## zinc blende InP [F-43m], Au_In, charge -2, atom: P with 1 Au at 2.42 Å and 3 In at 2.52 Å, 2.4 Å from the defect
r²SCAN ΔSCF results
remark: such values missed their lab check, which had only other elements; one k-point can split like atoms by about 0.3 eV
P 2p core-level binding energy shift from the defect-free crystal: -0.65 eV
P 2p initial-state CLS vs. defect-free bulk: -0.62 eV
screening contribution to the P 2p binding-energy shift with respect to the pristine crystal: -0.03 eV

## zinc-blende GaP [F-43m], Mg on Ga's site next to O on P's site, charge -2, atom: P with 3 Ga at 2.32 to 2.34 Å and 1 Mg at 2.58 Å, 2.6 Å from the defect
r²SCAN ΔSCF results
remark: such values missed their lab check, which had only other elements; one k-point can split like atoms by about 0.3 eV
P 2p core-level binding energy shift from the defect-free crystal: -1.07 eV
P 2p initial-state CLS vs. defect-free bulk: -1.12 eV
screening contribution to the P 2p binding-energy shift with respect to the pristine crystal: 0.05 eV